DFT results

Te2SO7 (Pmn2_1) by r2SCAN+rVV10 shifted to the HSE06 gap => long-wavelength refractive index 1.96, optical permittivity ε_opt 3.83, refractive index at a wavelength of 589 nm 2.00, birefringence Δn at long wavelengths 0.042, optical birefringence at 589 nm 0.043, Abbe coefficient 29
Li2Sc2USe6 (C2/m) by r2SCAN shifted to the HSE06 gap => long-wavelength refractive index 2.49, optical permittivity ε_opt 6.20, refractive index at a wavelength of 589 nm 2.68, birefringence Δn at long wavelengths 0.217, optical birefringence at 589 nm 0.307, direct absorption onset at α = 1 μm⁻¹ 2.51 eV
Sr2NBr (R-3m) by r2SCAN shifted to the HSE06 gap => long-wavelength refractive index 2.10, optical permittivity ε_opt 4.40, refractive index at a wavelength of 589 nm 2.21, birefringence Δn at long wavelengths 0.023, optical birefringence at 589 nm 0.024, Abbe coefficient 11
NH4Li(H2PO4)2 (P2_1/c) by r2SCAN+rVV10 shifted to the HSE06 gap => long-wavelength refractive index 1.52, optical permittivity ε_opt 2.33, refractive index at a wavelength of 589 nm 1.53, birefringence Δn at long wavelengths 0.026, optical birefringence at 589 nm 0.026, Abbe coefficient 90
CaCoP2O7 (P2_1/c) by r2SCAN+U shifted to the HSE06 gap => long-wavelength refractive index 1.66, optical permittivity ε_opt 2.76, refractive index at a wavelength of 589 nm 1.68, birefringence Δn at long wavelengths 0.012, optical birefringence at 589 nm 0.013, Abbe coefficient 67
KTb(CO3)2 (C2/c) by r2SCAN shifted to the HSE06 gap => long-wavelength refractive index 1.64, optical permittivity ε_opt 2.68, refractive index at a wavelength of 589 nm 1.65, birefringence Δn at long wavelengths 0.123, optical birefringence at 589 nm 0.129, Abbe coefficient 61
Li2MnS2 (Ibam) by r2SCAN shifted to the HSE06 gap => long-wavelength refractive index 2.17, optical permittivity ε_opt 4.69, refractive index at a wavelength of 589 nm 2.26, birefringence Δn at long wavelengths 0.205, optical birefringence at 589 nm 0.246, Abbe coefficient 16
RbLaF4 (P4/mmm) by r2SCAN shifted to the HSE06 gap => long-wavelength refractive index 1.48, optical permittivity ε_opt 2.20, refractive index at a wavelength of 589 nm 1.49, birefringence Δn at long wavelengths 0.010, optical birefringence at 589 nm 0.010, Abbe coefficient 95
RbFeO2 (Pbca) by r2SCAN+U shifted to the HSE06 gap => long-wavelength refractive index 1.85, optical permittivity ε_opt 3.41, refractive index at a wavelength of 589 nm 1.90, birefringence Δn at long wavelengths 0.014, optical birefringence at 589 nm 0.016, Abbe coefficient 23
Cd4Te3S (Pmn2_1) by r2SCAN+rVV10 shifted to the HSE06 gap => long-wavelength refractive index 2.59, optical permittivity ε_opt 6.69, refractive index at a wavelength of 589 nm 2.86, birefringence Δn at long wavelengths 0.021, optical birefringence at 589 nm 0.081, direct absorption onset at α = 1 μm⁻¹ 1.72 eV
BaSiF6 (R-3m) by r2SCAN shifted to the HSE06 gap => long-wavelength refractive index 1.46, optical permittivity ε_opt 2.13, refractive index at a wavelength of 589 nm 1.47, birefringence Δn at long wavelengths 0.017, optical birefringence at 589 nm 0.018, Abbe coefficient 130
corkite (PbFe3(PO4)(SO4)(OH)6) by r2SCAN+U shifted to the HSE06 gap => long-wavelength refractive index 1.86, optical permittivity ε_opt 3.47, refractive index at a wavelength of 589 nm 1.91, birefringence Δn at long wavelengths 0.031, optical birefringence at 589 nm 0.033, Abbe coefficient 22 [observed: refractive index = 1.93 (corkite, at 589 nm, in the basal plane)]
Ag2CuIBr2 (Cmc2_1) by r2SCAN+rVV10 shifted to the HSE06 gap => long-wavelength refractive index 2.10, optical permittivity ε_opt 4.39, refractive index at a wavelength of 589 nm 2.25, birefringence Δn at long wavelengths 0.059, optical birefringence at 589 nm 0.076, direct absorption onset at α = 1 μm⁻¹ 2.25 eV
SnMoF6 (C2/m) by r2SCAN+U shifted to the HSE06 gap => long-wavelength refractive index 1.65, optical permittivity ε_opt 2.74, refractive index at a wavelength of 589 nm 1.70, birefringence Δn at long wavelengths 0.030, optical birefringence at 589 nm 0.051, direct absorption onset at α = 1 μm⁻¹ 4.54 eV
CaSb2F12 (P-1) by r2SCAN+rVV10 shifted to the HSE06 gap => long-wavelength refractive index 1.44, optical permittivity ε_opt 2.08, refractive index at a wavelength of 589 nm 1.45, birefringence Δn at long wavelengths 0.008, optical birefringence at 589 nm 0.009, Abbe coefficient 86
K9BiP4S16 (P21212) by r2SCAN shifted to the HSE06 gap + SOC => long-wavelength refractive index 2.14, optical permittivity ε_opt 4.59, refractive index at a wavelength of 589 nm 2.31, birefringence Δn at long wavelengths 0.087, optical birefringence at 589 nm 0.148, direct absorption onset at α = 1 μm⁻¹ 2.35 eV